Compound; System; Functional; Remark; Result
amorphous Al2O3 with 7.2 OH per nm²; "band of the O-H stretch of hydrogen-bonded OH bonded to two Al (the higher in wavenumber of 2 such; one mode per cell), 1.1 nm² cell"; rev-vdW-DF2; one small patch, and a learned potential made the glass; d_avg of the bonds involved in the stretching mode 0.989 Å
α-cristobalite SiO2(101) with 4.9 single silanols per nm²; band of the Si-O stretch of OH bonded to Hf and Si (one mode per cell) at the reacting site after the step Hf-O-H* + Hf(NMe2)4 → Hf-O-Hf(NMe2)3* + HNMe2 (earlier: HfCl4 binds at O-H and loses Cl as HCl, then H2O replaces the grafted group's Cl with OH, releasing HCl (three times)), 1.6 nm² cell; r2SCAN+rVV10; the product may have lower forms; "d_avg of the bonds involved in the stretching mode 1.665 Å; interatomic force constant along the bond axis, from the Cartesian Hessian 20.1 eV/Å²"